Calculated properties

Compound; Symmetry; Theory; Remark; E_f [eV/atom]
Sc2PtCu2; I4/mmm; PET-MAD-S 1.6 (machine-learned potential); -; -0.70
Ti3Rh2In3; P-62m; TM; -; -0.52
Ac2HfN2Se2; I4/mmm; r²SCAN; -; -2.12
Sr2HfZrF12; C222; PET-MAD-S 1.6 (machine-learned potential); -; -4.20
LiIrSn2; Cmcm; GGA-PBEsol; -; -0.35
PdB2SiO6; R-3; r²SCAN; -; -2.09
Ta3NbW2Co2; Pmm2; r²SCAN; doubtful: a missing or small moment may come from starting with too little spin, or none; -0.01
SmFeGe; P4/nmm; PET-OMat-S (machine-learned potential); -; -0.51
AlGaSSe2; Pmm2; HSE; -; -0.87
Rh3GaGe2; P6/mmm; HSE; doubtful: it includes the strain energy of another functional's geometry; -0.66
FeTe (iron telluride); P6_3/mmc; MACE-MPA-0 (machine-learned potential); -; 0.04
IrSn; Cmcm; GGA-PBEsol; -; -0.23
BeCdHgSe3; P3m1; SCAN; doubtful: it includes the strain energy of another functional's geometry; -0.51
Mo4Ru2NiAl9; P4mm; PET-OMat-S (machine-learned potential); -; -0.22
SrP2PtO6; R-3m; MACE-MPA-0 (machine-learned potential); -; -1.80
RhTi7; Fm-3m; r²SCAN; -; -0.06